Calculated properties

We ran DFT-r2SCAN on TaNb4In (space group C2/m) and found that its states at the Fermi level is 0.93 per eV per atom.
We ran r2SCAN+U on Pb2ZnCoO6 (space group R3) and found that its field gradient Vzz (Zn) is 2.89 ×10²¹ V/m², its field gradient's asymmetry (Zn) is 0.00, its quadrupole coupling size (Zn) is 8.53 MHz, its highest NQR line (Zn) is 2.56 MHz, its field gradient Vzz (Co) is 10.0 ×10²¹ V/m² and its field gradient's asymmetry (Co) is 0.00.
We ran DFT-r2SCAN on Ba2Ag6Zn3 (space group P-62m) and found that its states at the Fermi level is 0.36 per eV per atom.
We ran r2SCAN+rVV10 on Mg3InBi (space group Cmcm) and found that its interband ε2 (3 eV) is 14 and its interband ε2 (5 eV) is 3.1.
We ran r2SCAN+rVV10 on SbP (space group C2/m) and found that its bulk modulus is 35 GPa.
When SrMnF4 (space group I4/mcm) is calculated with r2SCAN+U, the electron density of states mass is 0.60 m_e, the effective density of conduction states at 300 K is 1.2e+19 per cm³, the distance to the next conduction band of its spin is 1.26 eV, the hole mass is 9.9 m_e, the hole density of states mass is 11 m_e and the effective density of valence states at 300 K is 8.7e+20 per cm³.
When InZrTe (space group P4/nmm) is calculated with DFT-r2SCAN, the volume is 24.3 Å³ per atom.
When NiRh3Ir (space group P-1) is calculated with DFT-r2SCAN, the nearest neighbours (Rh–Rh) is 2.59 Å and the nearest neighbours (Ni–Ir) is 2.60 Å.